We ran r²SCAN+rVV10 with HSE06 band edges on a Fm3̄m Pt (100) contact to 6H SiC (101̄0) (remark: this method failed a lab check: a barrier's change between two metals on one substrate) and found that its Schottky barrier to the conduction band is 1.88 eV and its Schottky barrier to the valence band is 1.03 eV.

We ran r²SCAN+rVV10 with HSE06 band edges on an I4₁/amd Sn (100) contact to P2₁/m HfSe₃ (101), coincidence cell 3 (remark: this method failed a lab check: a barrier's change between two metals on one substrate) and found that its Schottky barrier to the conduction band is 0.746 eV and its Schottky barrier to the valence band is 0.0809 eV.

We ran r²SCAN+rVV10 with HSE06 band edges on a P6/mmm LaCu₂ (101̄1) contact to F4̄3m GaAs (110) (remark: this method failed a lab check: a barrier's change between two metals on one substrate) and found that its Schottky barrier to the conduction band is 0.728 eV and its Schottky barrier to the valence band is 0.578 eV.

We ran r²SCAN+rVV10 with HSE06 band edges on a P6₃/mmc Er (0001) contact to I4̄2d ZnSnSb₂ (101) (remark: this method failed a lab check: a barrier's change between two metals on one substrate; 4f levels left out) and found that its Schottky barrier to the conduction band is 0.254 eV and its Schottky barrier to the valence band is 0.108 eV.

We ran r²SCAN+rVV10 with HSE06 band edges on the SnSe₂ monolayer/Au (111) interface (remark: this method failed a lab check: a barrier's change between two contacts, against spectra) and found that its Schottky barrier to the conduction band is 0.0361 eV and its Schottky barrier to the valence band is 1.40 eV.

When a Pnma IrGe (101) contact to Fm3̄m LiI (111) is calculated with r²SCAN+rVV10 with HSE06 band edges (remark: this method failed a lab check: a barrier's change between two metals on one substrate), the Schottky barrier to the conduction band is 2.95 eV and the Schottky barrier to the valence band is 2.01 eV.

We ran r²SCAN+rVV10 with HSE06 band edges on a P6/mmm TaB₂ (101̄1) contact to C2/m BaBiO₃ (101̄) (remark: this method failed a lab check: a barrier's change between two metals on one substrate) and found that its Schottky barrier to the conduction band is -0.555 eV and its Schottky barrier to the valence band is 1.14 eV.

When a P6₃/mmc C (0001) contact to P4₂/mnm GeO₂ (110), coincidence cell 3 is calculated with r²SCAN+rVV10 with HSE06 band edges (remark: this method failed a lab check: a barrier's change between two metals on one substrate), the Schottky barrier to the conduction band is 0.157 eV and the Schottky barrier to the valence band is 3.59 eV.

We ran r²SCAN+rVV10 with HSE06 band edges on Im-3m K(100) on Fd-3m Ge(100), fit 3 (remark: this method failed a lab check: a barrier's change between two metals on one substrate) and found that its Schottky barrier to the conduction band is 0.841 eV and its Schottky barrier to the valence band is -0.170 eV.

We ran r²SCAN+rVV10 with HSE06 band edges on a P2₁/m TaSe₃ (001) contact to P6₃/mmc WS₂ (0001) (remark: this method failed a lab check: a barrier's change between two metals on one substrate) and found that its Schottky barrier to the conduction band is 1.37 eV and its Schottky barrier to the valence band is 0.136 eV.

When a Pm3̄m SrMg (100) contact to P6₃/mmc YCuO₂ (112̄0) is calculated with r²SCAN+rVV10 with HSE06 band edges (remark: this method failed a lab check: a barrier's change between two metals on one substrate), the Schottky barrier to the conduction band is 1.13 eV and the Schottky barrier to the valence band is 2.80 eV.

When an I4/mcm CuAl₂ (101) contact to I4/mmm K₂HgO₂ (001), coincidence cell 2 is calculated with r²SCAN+rVV10 with HSE06 band edges (remark: this method failed a lab check: a barrier's change between two metals on one substrate), the Schottky barrier to the conduction band is 1.80 eV and the Schottky barrier to the valence band is 1.48 eV.

We ran r²SCAN+rVV10 with HSE06 band edges on a Pm3̄m Pd₃Sn (100) contact to P4̄3m Cu₃NbS₄ (100) (remark: this method failed a lab check: a barrier's change between two metals on one substrate) and found that its Schottky barrier to the conduction band is 0.873 eV and its Schottky barrier to the valence band is 1.71 eV.

We ran r²SCAN+rVV10 with HSE06 band edges on Au (111) on BiOCl (001) (matlockite type) and found that its Schottky barrier to the conduction band is 0.371 eV.

We ran r²SCAN+rVV10 with HSE06 band edges on a Fm3̄m Al (110) contact to Fm3̄m ZrO₂ (110), coincidence cell 3 (remark: this method failed a lab check: a barrier's change between two metals on one substrate) and found that its Schottky barrier to the conduction band is 0.451 eV and its Schottky barrier to the valence band is 4.54 eV. Experiment gives Al on ZrO2 a Schottky barrier for electrons of 1.6 eV (film, internal photoemission).

When P63/mmc Zr(10-11) on Pnma Ca3SiO(110) is calculated with r²SCAN+rVV10 with HSE06 band edges (remark: this method failed a lab check: a barrier's change between two metals on one substrate), the Schottky barrier to the conduction band is 0.897 eV and the Schottky barrier to the valence band is -0.344 eV.

We ran r²SCAN+rVV10 with HSE06 band edges on a P6/mmm MgB₂ (0001) contact to R3̄ CaSnO₃ (0001) (remark: this method failed a lab check: a barrier's change between two metals on one substrate) and found that its Schottky barrier to the conduction band is 1.14 eV and its Schottky barrier to the valence band is 3.66 eV.

When a Fm3̄m Rh₂P (110) contact to Pm3̄m Rb₃AuO (110) is calculated with r²SCAN+rVV10 with HSE06 band edges (remark: this method failed a lab check: a barrier's change between two metals on one substrate), the Schottky barrier to the conduction band is 0.617 eV and the Schottky barrier to the valence band is 0.356 eV.

We ran r²SCAN+rVV10 with HSE06 band edges on P63/mmc Ru(0001) on P4/nmm BaHBr(001) (remark: this method failed a lab check: a barrier's change between two metals on one substrate) and found that its Schottky barrier to the conduction band is 1.86 eV and its Schottky barrier to the valence band is 2.22 eV.

We ran r²SCAN+rVV10 with HSE06 band edges on a Fm3̄m Pt (111) contact to P3₁21 GeO₂ (101̄1) (remark: this method failed a lab check: a barrier's change between two metals on one substrate) and found that its Schottky barrier to the conduction band is 2.01 eV and its Schottky barrier to the valence band is 3.42 eV.

When an I4₁/amd Mo₂N (001) contact to F4̄3m BeS (100) is calculated with r²SCAN+rVV10 with HSE06 band edges (remark: this method failed a lab check: a barrier's change between two metals on one substrate), the Schottky barrier to the conduction band is 1.66 eV and the Schottky barrier to the valence band is 2.41 eV.

We ran r²SCAN+rVV10 with HSE06 band edges on a Pnma IrGe (001) contact to I4₁/amd HfSiO₄ (100) (remark: this method failed a lab check: a barrier's change between two metals on one substrate) and found that its Schottky barrier to the conduction band is 2.66 eV and its Schottky barrier to the valence band is 4.62 eV.

We ran r²SCAN+rVV10 with HSE06 band edges on R-3m Y2C(0001) on R-3c Ga2O3(0001), fit 2 (remark: this method failed a lab check: a barrier's change between two metals on one substrate) and found that its Schottky barrier to the conduction band is -0.483 eV and its Schottky barrier to the valence band is 5.12 eV.

When a P6̄m2 WN (0001) contact to P3̄m1 Ge₂Sb₂Te₅ (0001) is calculated with r²SCAN+rVV10 with HSE06 band edges (remark: this method failed a lab check: a barrier's change between two metals on one substrate), the Schottky barrier to the conduction band is 0.321 eV and the Schottky barrier to the valence band is 0.0119 eV.